Q: What does SCAN give for Ag1 Al3 Co2 (Cm, no. 8) (remark: doubtful: it includes the strain energy of another functional's geometry)?
A: The formation enthalpy is -0.22 eV atom⁻¹.

Task: estimate the LDA result for Co1 O6 Sr2 Ti1 (P4/mmm, no. 123) (remark: doubtful: it includes the strain energy of another functional's geometry).
Answer: formation enthalpy -3.05 eV atom⁻¹

Task: estimate the SevenNet-0 (machine-learned potential) result for Ge1 O3 Zn2 (P3m1, no. 156) (remark: doubtful: it includes the strain energy of another functional's geometry).
Answer: formation enthalpy -1.22 eV atom⁻¹

Task: estimate the PBEsol result for Al1 Ga1 In2 O6 (R3, no. 146).
Answer: formation enthalpy -2.06 eV atom⁻¹

Q: What does PBEsol give for Ge7 Sn3 (Imm2, no. 44)?
A: The formation enthalpy is 0.03 eV atom⁻¹.

Task: estimate the PBEsol result for HfSi3C2Ge2 (R3m).
Answer: formation enthalpy 0.10 eV atom⁻¹

Q: What does PBEsol give for Ca2 O6 Sb1 Sc1 (I4/m, no. 87)?
A: The formation enthalpy is -2.78 eV atom⁻¹.

Q: What does r2SCAN+D4 give for Al1 In2 Sb3 (C222$_1$, no. 20) (remark: doubtful: it includes the strain energy of another functional's geometry)?
A: The formation enthalpy is -0.22 eV atom⁻¹.

Q: What does MS2 give for K5 Na1 Se3 (P$\bar{6}$2m, no. 189) (remark: doubtful: it includes the strain energy of another functional's geometry)?
A: The formation enthalpy is -0.99 eV atom⁻¹.

Q: What does rSCAN give for Nb1 O6 Sr2 Ti1 (P4/mmm, no. 123) (remark: doubtful: it includes the strain energy of another functional's geometry)?
A: The formation enthalpy is -3.35 eV atom⁻¹.

Task: estimate the r2SCAN result for O8 Si2 Sn1 Ti1 (P3, no. 143) (remark: doubtful: it includes the strain energy of another functional's geometry).
Answer: formation enthalpy -2.65 eV atom⁻¹

Q: What does SevenNet-l3i5 (machine-learned potential) give for C7 Si5 (P3m1, no. 156)?
A: The formation enthalpy is 0.44 eV atom⁻¹.